With ωB97M-V/SMD//B3LYP-D4, we obtain for the oxidation of the Ga–As bond in the GaAs cluster model Ga(OH)2(H2O)-AsH2 by Cl2 in aqueous solution (3 further explicit waters, etchant at 1 mol/L) (remark: this method missed its lab check; includes the metal's uptake of water; the metal may hold too few waters) a G_rel of the reactant complex (RC) at 25 °C, with the infinitely separated reactants set to zero of 9.3 kJ/mol and a product-complex free energy at 25 °C, referenced to the free reactants of -302.2 kJ/mol.
Calculations on the reaction Mg (adatom) + Ga (top layer) → Mg (top layer) + Ga (adatom) (an adatom's exchange into the top layer) on GaN(10-10) clean surface (1.32 nm² simulation cell) with rev-vdW-DF2//r2SCAN+rVV10 (remark: not checked against measurements) yield a barrier height of 0.69 eV and a reverse activation energy of 1.68 eV.
Calculations on adsorbed CN on the Al/Sc-terminated (111) surface of Al3Sc (periodic surface cell of 1.16 square nanometres) with rev-vdW-DF2 (remark: not checked against measurements; the surface itself rearranges; may be far too high, as forms that rebuild the surface were set aside) yield a Ē_f per adsorbate (θ = 6.9 nm⁻², zero of energy: CH4(g), NH3(g), H2(g)) of 2.10 eV, a Ē_f per adsorbate (θ = 7.7 nm⁻², zero of energy: CH4(g), NH3(g), H2(g)) of 2.16 eV and a Ē_f per adsorbate (θ = 8.6 nm⁻², zero of energy: CH4(g), NH3(g), H2(g)) of 2.24 eV.
With ωB97M-V/SMD//B3LYP-D4, we obtain for the oxidation of the Si-Ge bond in the SiGe cluster model Si(OH)3-GeH3 by aqueous peracetic acid (with 3 extra water molecules treated explicitly, 1 mol L⁻¹ etchant, oxidation via a multistep mechanism) (remark: this method missed its lab check; the change with temperature is unreliable; ωB97M-V's barriers for Ge and SiGe are far above those from measured etch rates) an activation free energy at 80 °C (largest rise from the reactants or any earlier minimum) of 93.1 kJ/mol and a lg(k/s⁻¹) per bond from Eyring theory at 80 °C and c(etchant) = 1 mol/L of -0.9.
Calculations on the reaction [C4H9O3P]H* + Hf(NMe2)4 → [C4H9O3P]Hf(NMe2)3* + HNMe2 (Hf(NMe2)4 = tetrakis(dimethylamido)hafnium) at a full inhibitor layer of butylphosphonic acid (bound by BuPO3H2 + OH* → PC4H10O3* + H2O; 3.4 per nm²) on amorphous SiO2 with 4.1 OH/nm² (1.45 nm² supercell, gas pressure 10 Pa) with transition-state theory on optB88-vdW//r2SCAN+rVV10 (remark: not checked against measurements; a chelated product may be lower; one patch of a glass that a learned potential made; the slab has a lower form; with estimated vibrations) yield an Ea for desorption of the gaseous product (Arrhenius, 250 °C) of 0.59 eV and a lg(k_des/s⁻¹) for gaseous product desorption, T = 250 °C of 11.1.
Calculations on thermal ALD of Ru on Ru(10-15) from Ru(C2H5)Cp(CO)2, then O3, then H2 (doses: 10 Pa for 2 s then 100 Pa for 10 s then 100 Pa for 10 s, with 5 s purges) with a mean-field microkinetic model on rev-vdW-DF2 (worse than guessing on published processes) (remark: this model missed its lab check; every site acts as a step edge in the model; the precursor already loosens a ligand as it lands; the model has no sink for the precursor's carbon, so any that stays limits growth; no sign that the precursor is stable; the precursor may go on decomposing, so the real window may end far lower; the film may be impure) yield an upper temperature limit of the ALD window (scanned from 50 to 400 °C) of 400 °C.
Calculations on a surface N atom (bonded to 2 H and 2 Si; donating 2 H bonds to N; 1.4 Å below the adsorbate-free surface's top heavy atom) beside the adsorbed product of the step N-WF5* + NH3 → N-WF4(NH2)* + HF (earlier: WF6 binds at N-H and loses F as HF) on β-Si3N4(0001) surface with 6.0 NH2 and 6.0 NH groups per nm² (θ = 0.67 nm⁻²) with PBEsol ΔSCF on r2SCAN+rVV10 geometries (remark: its lab check passed, but had no case like this; the product may have lower forms) yield an EB(N 1s) (adsorbate-free surface E_vac = 0, calibrated to one experimental line) of 403.03 eV and a N 1s relative binding energy (substrate line set to zero) of 2.48 eV.
With r2SCAN with semicore states, we obtain for an O atom (bonded to 4 Zn at 1.92 to 2.00 Å) in amorphous InGaZnO_x (In/Ga/Zn molar ratio 2/1/3) (pristine, quenched model 2) (remark: such values missed their lab check; a learned potential made the glass) a ¹⁷O quadrupolar coupling constant C_Q of 2.11 MHz.
With DD-RSH-CAM, we obtain for interstitial O in 1T-HfS2 (P-3m1) (remark: a lower state may be missing; this method missed its lab check) a (0/2-) thermodynamic transition level above the valence band edge of 1.57 eV and a (0/2-) thermodynamic transition level below the conduction band edge of 0.47 eV.
Calculations on additional H adatom on Rh(111) already carrying 12.7 H atoms/nm² (periodic surface cell of 1.57 square nanometres) with rev-vdW-DF2 (remark: this method missed its lab check on clean surfaces) yield a H2(g)-referenced formation energy of -0.46 eV.
Calculations on a Cl atom (bonded to Si, and to Mo of the surface; one of 3 alike) of intact adsorbed SiHCl3 on clean Mo(110) (θ = 0.89 nm⁻²) with r2SCAN on r2SCAN+rVV10 geometries (remark: at best metastable, as a reacted form is lower) yield a Bader effective charge of chlorine in the ground state of -0.77 e, a Bader charge on Cl in the core-hole state, including the charge of the hole of -0.19 e and a Bader electron gain ΔN of the adsorbate in response to core ionization (overestimates the transferred charge) of 0.60.
Calculations on the reaction Ti(N(CH3)2)3Cp(g) + 4 Al(CH3)3(g) + 9/2 H2(g) → Al3Ti(s) + AlCp(g) + 3 CH3NCH2(g) + 12 CH4(g) with ωB97M(2) with measured sublimation enthalpies and rev-vdW-DF2's formation energy of the solid (remark: the same calculation in ωB97M-V missed its lab check) yield a change in enthalpy on reaction, ΔH, at 298 K of -2.52 eV.
Calculations on Ir on Al's site in alpha-Al2O3 (R-3c) (net spin 0 μB at charge 0 and 1 μB at charge -1) with HISS yield a configuration-coordinate difference ΔQ between the q = 0 and q = -1 equilibrium geometries of 1.86 amu^½ Å and a largest atom displacement on changing charge state, 0/-1 of 0.24 Å.
Calculations on an In atom (neighbours O at 2.10, 2.13, 2.15 and 2.17 Å; nearest metal Zn at 3.15 Å; 1.93 Å from the defect) with the most spin in its sphere at an O vacancy (charge +1; the missing O was bonded to 2 In, 1 Ga and 1 Zn; nearest metals In at 1.9 Å, Zn at 2.3 Å, In at 2.8 Å, Ga at 3.3 Å and Ga at 3.4 Å) in amorphous InGaZnO4 (cooled at 270 K/ps) with LAK on r2SCAN geometries (remark: a learned potential made the glass; it may ionize in a larger cell; this form is never the stable one in HSE06) yield a s contribution to the local spin moment in the PAW sphere of 0.153 electrons, an α minus β p-electron population in the atom's PAW sphere of 0.082 electrons and a d-orbital spin population in the atom's PAW sphere of 0.001 electrons.
With RPBE on rescaled rev-vdW-DF2 geometries, we obtain for Ru replacing one Si atom in the outermost atomic layer of the Si-terminated (112) surface of tetragonal MoSi2 (Ru displaced from the lattice site after relaxation) (remark: the same calculation in rev-vdW-DF2 missed its lab check on pure metals) a substitution energy of Ru for Si relative to bulk Ru and bulk Si of 1.26 eV and an energy of segregation from the corresponding site 4.4 Å deep to this site (negative if favorable) of -1.16 eV.
Calculations on Mo(CO)6 adsorbed on a full inhibitor layer of methanethiol (bound by MeSH → CH3S* + ½ H2; 8.1 per nm²) on clean W(110) (1.48 nm² periodic slab model) with transition-state theory on r2SCAN+rVV10 (remark: not checked against measurements; with estimated vibrations) yield a 150 °C rate constant for desorption as the intact molecule, as log10(k/s⁻¹) of 12.5.
With B3LYP-D4/C-PCM, we obtain for the second transition state in the aqueous cleavage of the Si-O bond of Si(OH)3-OTi(OH)3 (a cluster model of a silicate of Ti) by HF2⁻ (3 further explicit waters, etchant at 1 mol/L, associative path; at this point: Si-O breaks) an internuclear distance of the scissile Si–O bond to the leaving group of 2.188 Å and a magnitude of the imaginary vibrational frequency of 162 cm⁻¹.
With PBEsol on HSE06 geometries, we obtain for Y_{Si} in 4H-SiC (4H polytype, charge 0, spin 1/2, on the quasi-cubic site of Si, about Cs symmetry, nucleus: Y with 5 C at 2.20 to 2.91 Å, part of the defect, 2.23 Å from the atom with the most spin) (remark: the isotropic part lacks core polarization) an isotropic part of the ⁸⁹Y hyperfine tensor of 5.71 MHz and an axial component b of the ⁸⁹Y hyperfine tensor (where A∥ = a + 2b) of -11.5 MHz.
Calculations on the aqueous conversion of [Hf(C2H3O2)2(OH)2(H2O)2] (pentagonal bipyramidal, singlet, ligand bound by 3 carboxyl O) to [Hf(C2H3O2)2(OH)2(H2O)2] (octahedral, singlet, ligand bound by 2 carboxyl O) (ligand, in any protonation state: acetate) with LC-ωPBE-D3(BJ)/SMD//B3LYP-D4 with no outer waters (remark: not checked against measurements) yield a ΔG⦵ at 25 °C of -4.7 kJ/mol.
Calculations on an O atom (bonded to 1 In, 1 Ga and 1 Zn at 1.83 to 2.21 Å) in amorphous InGaZnO_x (In/Ga/Zn molar ratio 3/1/2) (pristine, quenched model 1) with r2SCAN with semicore states (remark: such values missed their lab check; a learned potential made the glass) yield a ¹⁷O quadrupolar coupling constant C_Q of 3.09 MHz.
Calculations on Ta_{Hf} in HfO2 (Pca21) (total magnetization (μB): 0 for q = -3, 1 for q = -4) with DFT-r2SCAN (remark: such values missed their lab check) yield a Franck–Condon shift dFC in charge state -3, from the geometry of charge state -4 of 1.18 eV, a Huang–Rhys factor S for relaxation in charge state -3 from the geometry of charge state -4 of 55, an accepting-mode phonon energy ħΩ for charge state -3, along the -3/-4 configuration coordinate of 17 meV, an accepting-mode phonon energy ħΩ for charge state -4, along the -3/-4 configuration coordinate of 14 meV and an emission linewidth at 0 K for hole capture by the -4 charge state of 0.40 eV.
With PBEsol on r2SCAN+rVV10 geometries, we obtain for a shorted capacitor of polar (Pca21) HfO2 (001) between Re(0001) electrodes (8 cation planes thick, hcp Re strained to fit the film, abrupt single-domain model, polarization counted from cubic fluorite) (remark: not checked against measurements; the electrode is strained by up to 5.3%) an out-of-plane electric field in the film (negative when opposite to the polarization) of 5.6 MV/cm.
With harmonic transition-state theory on RPBE//rev-vdW-DF2, we obtain for dissociation of adsorbed HCN into CN* and H* on Al-terminated Al3Ta(110) a log10 of the forward rate constant in s⁻¹ at 200 °C of 3.2, a log10 of the forward rate constant in s⁻¹ at 300 °C of 5.0, a log10 of the forward rate constant in s⁻¹ at 400 °C of 6.3, a log10 of the site-normalized backward rate constant in s⁻¹ at unit coverages, 300 °C of 7.2 and a log10 of the fraction of gas-phase collisions with the surface that lead to reaction at 300 °C of -7.3.
Calculations on the reaction Si-N + NH3 → Si-NH2 + H-N of one molecule with one Si-N bond in Si36N22C28H54 model of a-SiCN:H at 39 at% H (N bound to 3 Si is displaced from Si with 1 N and 3 C ligands, at a single representative 1.77 Å bond forming Si–N–Si angles of 113° and 119°) with rev-vdW-DF2 on r2SCAN+rVV10 geometries (remark: barely checked against measurements; the glass is a bond-switching model; probably about 0.2 eV too low, to judge by coupled cluster on molecules) yield a saddle-point energy (isolated molecule + pristine glass taken as zero) of 1.76 eV and an activation barrier ΔE‡ referenced to the molecule's most stable precursor state at the bond of 2.17 eV.